Simulation summary

TiN(111) covered by a complete O layer continuing the N sublattice, with H on one third of the O atoms, (cyclopentadienyl)trimethoxohafnium adsorbed, 0.93 nm² cell, gas at 10 Pa
functional: transition-state theory on rev-vdW-DF2//r2SCAN+rVV10
remark: not checked against measurements; crowded by its periodic images
log10 of the equilibrium fractional coverage by the intact molecule, ignoring reactions (250 °C): -5.0

gas-phase dissociation Co(NMe2) → Co + NMe2
functional: CCSD(T)//ωB97X-D3(BJ)
remark: not checked against measurements; a ground state's spin is unsure
bond dissociation energy at 0 K: 2.62 eV

DEA reaction of an isolated Au(NH$_{3}$) molecule yielding Au⁻ and neutral NH$_{3}$
functional: ωB97M-V//ωB97X-D3(BJ)
remark: not checked against measurements; unsure, as CCSD(T) disagrees
thermochemical threshold energy at 0 K: -1.41 eV

HCHO on Mo(111)
functional: detailed balance with unit sticking on r2SCAN+rVV10//rev-vdW-DF2
remark: the same calculation in rev-vdW-DF2 missed its lab check on binding energies
log10 of the desorption rate constant in s⁻¹ (200 °C): -8.5
log10 of the desorption rate constant in s⁻¹ (300 °C): -4.1
log10 of the desorption rate constant in s⁻¹ (400 °C): -1.0

SiC (silicon carbide) in P6$_{3}$mc, Si primary knock-on atom (PKA), 4H polytype, on one of the polytype's inequivalent sites, bonded to 4 C, 192-atom cell at 0 K, kicked along [0 1 -1 0.21], 68° from pointing at a bonded neighbour, on a line that passes 1.7 Å from the Si atom 2.6 Å ahead
functional: r2SCAN molecular dynamics
remark: not checked against measurements; from the kinematics of one head-on collision with a free atom
minimum Xe ion energy to give the threshold recoil (for any lasting damage): 40.8 eV
minimum electron energy to give the threshold recoil (for any lasting damage): 245 keV

gas-phase reaction Co(iPr-dad)2 → Co(iPr-dad) + iPr-dad, iPr-dad: 1,4-diisopropyl-1,4-diazabutadiene
functional: a collision-limit estimate on r2SCAN-D4//PBE0-D3(BJ) with Lindemann falloff
remark: not checked against measurements; a ground state's spin is unsure
log10 of an upper bound on the rate constant in s⁻¹ (300 °C, in 100 Pa of N2): -8.6

Ga-doped monoclinic ZrO$_{2}$ (P21/c) with Ga on 12.5% of cation sites and charge-compensating vacancies on 3.12% of O sites, clamped to the polar phase's (001) plane at +2% biaxial strain, in its own lowest orientation, one quasi-random Zr28Ga4O62 cell
functional: r2SCAN+rVV10
effective coordination number of Ga: 5.1
mean bond length of Ga: 1.978 Å
effective coordination number of Zr: 6.4
mean bond length of Zr: 2.131 Å
effective coordination number of O: 3.3
mean bond length of O: 2.113 Å

Ir_4 cluster on the clean α-MoO$_{3}$(010) surface, lowest form found, unreacted with the surface
functional: PBEsol
remark: the same calculation in r2SCAN+rVV10 missed its lab check; rests on an intact structure that is metastable against reacting with the surface
binding energy per atom against isolated adatoms (positive if bound): 0.63 eV
energy to detach one atom as an isolated adatom: 0.99 eV
energy per atom relative to the bulk metal: 2.66 eV
binding energy per atom against free atoms (positive if bound): 5.72 eV
energy to split into adsorbed clusters of 2 and 2 atoms: 0.79 eV

5-layer stack of BN in Ab Ca Ab Bc Ca stacking, sites lettered from the bottom, anions in capitals
functional: optB86b-vdW
remark: not checked against measurements
mean electrostatic potential at layer 2's atoms minus layer 1's (from the bottom): -112.5 mV
mean electrostatic potential at layer 3's atoms minus layer 2's (from the bottom): 141.5 mV
mean electrostatic potential at layer 4's atoms minus layer 3's (from the bottom): 145.0 mV
mean electrostatic potential at layer 5's atoms minus layer 4's (from the bottom): 117.9 mV

monoclinic HfO2(010) between Mo(110) electrodes, model's 43 Hf atoms bonded to seven O in the monoclinic HfO2(010) in a stack
functional: PBEsol on r2SCAN geometries
remark: atoms' shifts narrowly missed their lab check; one small model of the interface; the shift's zero is unsure by a few tenths of an eV; the frozen core made Hf's shifts 21% too large in test molecules
mean initial-state Hf 4f binding-energy shift (relative to the mean line 3 to 5.5 Å from the metal in the monoclinic HfO2(010)): -0.04 eV
lowest initial-state Hf 4f binding-energy shift (relative to the mean line 3 to 5.5 Å from the metal in the monoclinic HfO2(010)): -0.29 eV
highest initial-state Hf 4f binding-energy shift (relative to the mean line 3 to 5.5 Å from the metal in the monoclinic HfO2(010)): 0.20 eV

a 3-atom Au cluster on bare α-Al2O3(0001), unreacted with the surface
functional: rev-vdW-DF2
remark: the same calculation in r2SCAN+rVV10 missed its lab check; the flat form isn't level
energy of the heaped or upright form less the flat-lying form: 0.36 eV

gas-phase abstraction Rh(acac)(cod) + OH → Rh(cyclo[CH2CH2CHCHCH2CHCHCH])(acac) + H2O, acac: acetylacetonate, cod: 1,5-cyclooctadiene
functional: ωB97M-V//ωB97X-D3(BJ)
remark: this method missed its lab check on activation energies
activation enthalpy at 298 K (from separated reactants, doublet path): -31.6 kJ/mol